First-principles data

According to transition-state theory with Eckart tunneling on PW6B95-D3(BJ)//ωB97X-D3(BJ), the protonolysis reaction MoO(OH)2Cl2(g) + H2O(g) → MoO(OH)3Cl(g) + HCl(g) (remark: the same calculation in ωB97M-V missed its lab check on rates) has a log10 k at 100 °C (high-pressure limit, k in cm³ molecule⁻¹ s⁻¹) of -15.8, a log10 k at 200 °C (high-pressure limit, k in cm³ molecule⁻¹ s⁻¹) of -15.4, a log10 k at 300 °C (high-pressure limit, k in cm³ molecule⁻¹ s⁻¹) of -15.0 and a log10 k at 400 °C (high-pressure limit, k in cm³ molecule⁻¹ s⁻¹) of -14.8. According to rev-vdW-DF2, C diffusion along the coincidence interface of Ru(0001) with two sheets of graphene (lattice-matched at 13:16 surface cells with a 13.9° twist, mismatch strain of -1% and -1% taken up by graphene) (remark: the same calculation in r2SCAN missed its lab check; an idealized interface) has a carbon interstitial migration energy in the [2-1-10] direction of 1.12 eV and a carbon interstitial migration energy in the [01-10] direction of 1.12 eV. At the PBE0-D3(BJ)/SMD//B3LYP-D4 level, the aqueous cleavage of the Si-C bond of SiH-CH2 at a corner of the cage Si4(CH2)6, whose other corners bear H (a cluster model of SiC) by F⁻ (3 extra explicit H2O, [etchant] = 1 M, associative pathway) (remark: this method missed its lab check) shows a G(reactant complex) − G(separated reactants) at 25 °C of 33.8 kJ mol⁻¹, a Gibbs free energy of the first transition state (Si-F bond formation) relative to the separated reactants at 25 °C of 132.7 kJ mol⁻¹, a Gibbs energy of the addition intermediate at 25 °C measured from the isolated reactants of 123.4 kJ mol⁻¹ and a ΔG_PC relative to isolated reactants (T = 25 °C) of 26.4 kJ mol⁻¹. At the r2SCAN with HSE06 band edges level, a B atom occupying a Sb lattice site in ordered AlSb0.125As0.875 in F-43m (chemically ordered alloy, growth conditions giving the lowest formation energy, Δμ(B) = -0.09 eV, Δμ(Sb) = -0.54 eV with respect to elemental B and Sb) (remark: not checked against measurements) shows a ΔE_f(q = -1) with the Fermi energy at the VBM of 2.72 eV, a ΔE_f(q = -2) with the Fermi energy at the VBM of 3.44 eV and a formation energy with the Fermi level at midgap of 1.79 eV.